DFT results

HfNb$_{2}$TaC$_{4}$ (#10)
functional: PET-OMat-S (machine-learned potential)
volume per atom: 12 A^3/atom

Nb$_{3}$Ni (#223)
functional: GGA-PBEsol
remark: without LO-TO splitting
highest Γ-point phonon frequency: 276 cm^-1

B$_{7}$P$_{4}$Sb$_{3}$ (#160)
functional: PET-OMAD-S (machine-learned potential)
lowest optical phonon frequency at Γ (imaginary shown as negative): 58.04 cm^-1

CsK$_{4}$CuO$_{2}$Se (#123), -1.5% uniaxial strain parallel to [001]
functional: r2SCAN+D3(BJ)-ATM
total energy per atom referenced to zero strain: 1.241 meV/atom
tension-positive uniaxial stress: -0.950 GPa

VWSe$_{3}$Te (#156), same cell size and shape as NbWSe$_{3}$Te
functional: HSE06+D3(BJ)
calculated E$_{gap}$: 0.4 eV

Cu2SnS3 (Cc), +0.5% uniaxial strain along [001]
functional: MACE-MPA-0+D3(BJ) (machine-learned potential)
remark: without LO-TO splitting
highest Γ-point phonon frequency: 349 cm^-1

CaTiCu$_{2}$Ge (#119)
functional: LDA
volume per atom: 17 A^3/atom

Cd2SeTe (R3m), +2% uniaxial strain along [0001], other dimensions held
functional: HSE
calculated E$_{gap}$: 1.0 eV

CsLiTeBr$_{6}$ (#149)
functional: PBEsol+D3
Hill shear modulus: 3.49 GPa
VRH Young's modulus: 9.67 GPa
elastic modulus C$_{11}$: 21.91 GPa
elastic modulus C$_{12}$: 10.34 GPa
elastic modulus C$_{13}$: 12.07 GPa
elastic modulus C$_{33}$: 15.67 GPa

Nb11Fe (Immm)
functional: HSE
volume per atom: 17 A^3/atom

RbKMgH$_{4}$ (#107), pressure: 15 GPa
functional: PBEsol+D4
remark: without LO-TO splitting
highest Γ-point phonon frequency: 1730 cm^-1

BaMgOPo (#186), under biaxial strain of +1% in the (0001) plane
functional: GGA-PBEsol
total energy per atom referenced to zero strain: 1.306 meV/atom
avg. in-plane stress (+ = tension): 0.829 GPa

L12 Mn$_{3}$Ge (#221), under biaxial strain of +2% in the (001) plane
functional: LDA
calculated E$_{gap}$: 0.0 eV
experiment: unstrained Mn3Ge (phase not stated): band gap = 0 eV (a metal, no gap)

HfPt$_{2}$Se$_{3}$Te$_{3}$ (#156)
functional: BEEF-vdW
formation energy: -0.5 eV/atom

ScInAl2N4 (Cm)
functional: GGA-PBEsol
mean clamped-ion dielectric constant: 7.404
zero-frequency electronic refractive index (directional average): 2.721
lowest optical phonon frequency at Γ (imaginary shown as negative): 134.3 cm^-1

WFe (#65)
functional: HSE
electronic DOS in a window of about ±0.2 eV centered on the Fermi energy: 0.579 states/eV per atom

In$_{2}$Ga$_{3}$P$_{3}$Sb$_{2}$ (#160)
functional: SOGGA
volume per atom: 25 A^3/atom

LaZnIn$_{2}$ (#123)
functional: GGA-PBEsol
electronic DOS in a window of about ±0.2 eV centered on the Fermi energy: 0.435 states/eV per atom
Fermi-surface average of v$_{F}$: 6.442 10⁵ m/s
Hill shear modulus: 37.86 GPa
VRH Young's modulus: 93.88 GPa
elastic modulus C$_{11}$: 100.9 GPa
elastic modulus C$_{12}$: 36.49 GPa

In4Se3S (R3m), -0.5% uniaxial strain along [11-20]
functional: HSE06+D3(BJ)
lowest optical phonon frequency at Γ (imaginary shown as negative): 22.51 cm^-1

ZnIn$_{3}$AsSe$_{4}$ (#1)
functional: r²SCAN
volume per atom: 28 A^3/atom

FeMg2 (Cmcm)
functional: HSE
formation energy: 0.2 eV/atom

La2STeH2 (P-3m1)
functional: HSE12
calculated E$_{gap}$: 2.8 eV

Zr$_{2}$Ti$_{2}$PbSn (#107)
functional: GGA-PBEsol
electronic DOS in a window of about ±0.2 eV centered on the Fermi energy: 1.080 states/eV per atom
Hill shear modulus: 45.92 GPa
VRH Young's modulus: 121.5 GPa
elastic modulus C$_{11}$: 138.0 GPa
elastic modulus C$_{12}$: 106.3 GPa
elastic modulus C$_{13}$: 87.08 GPa

AuGeTe$_{4}$ (#12)
functional: HSE
remark: without LO-TO splitting
highest Γ-point phonon frequency: 172 cm^-1